Simulation summary

Formula  Symmetry  Method  Remark  Result
Sr<sub>6</sub>Pd<sub>2</sub>Pt  Pnnm  r2SCAN  -  states at the Fermi level 0.40 per eV per atom
Nb2Se3S  P-6m2  r2SCAN+rVV10  -  bulk modulus 47 GPa
Sc<sub>5</sub>Ir<sub>4</sub>Ga  P4/mmm  r2SCAN  metallic, and in good metals electrons carry most of the heat  bulk over shear modulus 2.30; longitudinal sound speed 4.75 km/s; transverse sound speed 2.49 km/s; mean sound speed 2.79 km/s; Debye temperature 323 K; minimum lattice thermal conductivity 0.82 W/(m K)
AgTaNbS4  P3m1  r2SCAN+rVV10  -  states at the Fermi level 0.36 per eV per atom